Computed values

POF₃/Rh(111) was studied in rev-vdW-DF2 (remark: some starts fell apart, so it may be short-lived), where its d_min(O–Rh), adsorbate O to surface Rh equals 2.09 angstrom, its d_min(P–Rh), adsorbate P to surface Rh equals 2.27 angstrom, its length of the O–P bond in the adsorbed state equals 1.76 angstrom and its d_max(P-F) within the adsorbate equals 1.65 angstrom.